Simulation summary

According to PBEsol + non-self-consistent spin-orbit coupling, a freestanding 0.68 nm (111) film of platinum (Pt) (No. 225) (thickness: 3 atomic layers, adsorbate: N (ordered, top side only), coverage: 7.5 atoms/nm²) has an electronic density of states D(EF) per atom of the conducting material of 1.27 states/(eV atom).
At the RPBE level, Y diffusion along the Σ5 (210)[001] symmetric tilt grain boundary in fcc Rh (remark: the same calculation in r2SCAN missed its lab check) shows a substitutional Y energy relative to the most stable Y site there of 0.50 eV, an E(Y_Rh + V_Rh pair) − E(most stable Y state there) of 0.00 eV and an energy difference between the Y interstitial or interstitialcy and the most stable state of Y there of 1.40 eV.
According to r2SCAN with HSE06 band edges, Feᵢ in polar orthorhombic zirconium dioxide (remark: a lower state may be missing; less sure for a partly filled d or f shell; a charge may not be stable; the host's gap may be too narrow) has a transition level ε(0/+1) measured from the VBM of 4.05 eV, a transition level ε(0/+1) measured down from the CBM of 1.45 eV, a transition level ε(-1/0) measured from the VBM of 4.18 eV and a transition level ε(-1/0) measured down from the CBM of 1.32 eV.
According to DFT-r2SCAN, a Ga atom (bonded to 4 O; 3.81 Å from the defect) at an O vacancy holding one H (charge +1; as H on metal; the missing O was bonded to 2 Ga and 1 Zn; nearest metals Ga at 2.1 Å, Zn at 2.4 Å, Ga at 2.5 Å, Ga at 2.6 Å and Zn at 3.2 Å) in amorphous GaZnO_x (Ga/Zn = 2/1) (remark: not checked against measurements; a learned potential made the glass; without the cell's charged background, about 0.2 eV higher per unit of positive charge; with the core hole its sign may differ) has an initial-state Ga 1s core-level shift (CLS) from the mean Ga binding energy in the defect-free film of 0.00 eV and a defect-induced initial-state shift in the Ga 1s binding energy of the same atom of 0.05 eV.
According to HSE06 on r2SCAN geometries, a Ga atom (bonded to 5 O at 1.88 to 2.02 Å) in Ga₂O₃ in the amorphous phase (melt-quench model no. 5, without defects) (remark: such values missed their lab check; a learned potential made the glass) has a ⁷¹Ga NMR quadrupolar coupling parameter C_Q of 10.2 MHz.
At the DFT-HSE06 level, Ca_Ga in ordered Ga₀.₂₅Al₀.₇₅P (No. 215) (chemically ordered alloy) (remark: not converged with the cell's size; not checked against measurements) shows a transition level ε(-1/0) measured from the VBM of 0.37 eV and a transition level ε(-1/0) measured down from the CBM of 1.93 eV.
According to RPBE on r2SCAN geometries, Be dissolved in niobium disilicide (NbSi₂) (No. 180) (chemical potentials bounded by the elemental phases or spontaneous vacancy formation, competing compounds not considered) (remark: not checked against measurements) has a Q_int (equilibrium, Nb-rich, from the most stable site) of 2.97 eV and a Q_int (equilibrium, Si-rich, from the most stable site) of 2.18 eV.
At the DD-r2SCAN level, a Ta_Hf-Si_Hf pair in monoclinic hafnia (lowest-energy structure taken separately for each charge) (remark: not checked against measurements) shows a V_rel (q = +1, EF = VBM) of -5.0 Å3, a relaxation volume for q = +1, EF at the CBM of -3.8 Å3, a change in formation energy per unit tensile biaxial strain in the (001) plane for charge state +1 with the Fermi level at the valence band maximum of 170 meV/% and a strain coefficient of the formation energy for uniaxial stress along [100], tension positive, charge state q = +1, EF = VBM of 30 meV/%.